First-principles data

With rev-vdW-DF2, we obtain for Ti(C2H4)I3 adsorbed on Al-terminated Al3Ti(110) (remark: some starts fell apart, so it may be short-lived) a minimum bond length from adsorbed-species titanium to surface aluminum of 2.72 Å, a d_min(Ti_ads-Ti_surf) of 2.80 Å, a minimum bond length from adsorbed-species carbon to surface aluminum of 2.04 Å, a minimum bond length from adsorbed-species iodine to surface aluminum of 2.71 Å, a d(Ti–C) in the adsorbate of 2.37 Å and an internal C-C bond length of the adsorbate of 1.53 Å.